YCu4P2 (space group No. 136) | HISS | D(E) averaged from about 0.4 eV below to about 0.4 eV above EF 0.179 states/eV per atom
Ir5Rh3 (space group No. 123), silver dopant on a rhodium site (site 2 of 2), Ag doping level: 16.7% | MN15-L | D(E) averaged from about 0.4 eV below to about 0.4 eV above EF 1.087 states/eV per atom
AuCu2Zn (space group No. 123), lithium dopant on a zinc site, 1-in-8 replacement | PBEsol | D(E) averaged from about 0.4 eV below to about 0.4 eV above EF 0.299 states/eV per atom
Sc2Mn2CSi2 (space group I4/mmm) | r2SCAN (remark: doubtful) | D(E) averaged from about 0.4 eV below to about 0.4 eV above EF 0.660 states/eV per atom
Pd3NiCu2 (space group No. 123), neutral nitrogen interstitial, supercell size: 24 atoms | vdW-DF2 | D(E) averaged from about 0.4 eV below to about 0.4 eV above EF 0.794 states/eV per atom | spin polarization P close to the Fermi level -19.96 % | net spin magnetic moment per cell 2.091 Bohr magnetons | maximum local spin moment 0.683 Bohr magnetons
LaCr4Al8 (space group No. 12), cadmium dopant on an aluminum site (14-fold site), 1-in-16 replacement | PBEsol | D(E) averaged from about 0.4 eV below to about 0.4 eV above EF 0.800 states/eV per atom | spin polarization P close to the Fermi level -4.71 % | net spin magnetic moment per cell 5.816 Bohr magnetons | maximum local spin moment 0.819 Bohr magnetons
Ta3SiGe4 (space group No. 215) | PBEsol | D(E) averaged from about 0.4 eV below to about 0.4 eV above EF 0.746 states/eV per atom
Ca2IrNiO6 (space group C2/m), Pt substituting for Ir, 1 in 4 | PBEsol | D(E) averaged from about 0.4 eV below to about 0.4 eV above EF 0.546 states/eV per atom | spin polarization P close to the Fermi level -19.84 % | net spin magnetic moment per cell 2.954 Bohr magnetons | maximum local spin moment 0.698 Bohr magnetons